Calculated properties

When CpHf(NMe2)3 adsorbed on clean Cu(100) (molecularly adsorbed at 0.99 per nm²) is calculated with rev-vdW-DF2, the shortest bond from adsorbate N to surface Cu is 2.18 Å.